the reaction WCl5* → WCl4* + Cl* on Si-terminated tetragonal WSi2(112) was studied in optB88-vdW//rev-vdW-DF2 (remark: the same calculation in rev-vdW-DF2 missed its lab check; a reactant or product has no intact minimum; further bonds break past the saddle), where its activation barrier from the adsorbed reactant equals 0.08 eV and its energy of the transition state relative to the gas-phase reactant equals -2.80 eV.
the gas-phase reaction Y(OiPr)3 → Y(OH)(OiPr)2 + propene was studied in ωB97M-V//PBE0-D3(BJ) (remark: not checked against measurements), where its activation enthalpy at 298 K (one step) equals 276.6 kJ/mol, its Gibbs energy of activation at 298 K and 1 bar (one step) equals 278 kJ/mol, its Gibbs energy of activation at 500 K and 1 bar (one step) equals 279 kJ/mol and its Gibbs energy of activation at 700 K and 1 bar (one step) equals 280 kJ/mol.
Within HSE06 ΔSCF on r²SCAN geometries, the metal atom (of those within 4 Å) whose 1s level changes most at interstitial H (charge +1) in amorphous indium gallium oxide with an atomic In:Ga ratio of 3:1 (remark: not checked against measurements; a learned potential made the glass; without the cell's charged background, about 0.2 eV higher per unit of positive charge; some sites include a lasting rearrangement of the glass) is found to have a core-level In 3d binding-energy shift (relative to its element's mean in the defect-free film, mean over 12 sites where that is In) of 0.16 eV, a core-level In 3d binding-energy shift (relative to its element's mean in the defect-free film, lowest of 12 sites where that is In) of -0.46 eV, a core-level In 3d binding-energy shift (relative to its element's mean in the defect-free film, highest of 12 sites where that is In) of 0.71 eV, a core-level In 3d binding-energy shift (relative to its element's mean in the defect-free film, mean over the 4 sites where it's bonded to 5 O) of 0.29 eV and a core-level In 3d binding-energy shift (relative to its element's mean in the defect-free film, mean over the 7 sites where it's bonded to 6 O) of 0.11 eV.
Within r²SCAN+rVV10, an adsorbed ruthenium cluster of 4 atoms on clean distorted cubic TaN(100) (most stable cluster geometry obtained, surface reaction not included) (remark: this method missed its lab check; the program warned about an electronic state; the slab's magnetism may be an artefact; a soft, vacancy-free slab, unlike the real crystal) is found to have an energy per atom relative to the bulk metal of 1.65 eV and a binding energy per atom against free atoms (positive if bound) of 5.02 eV.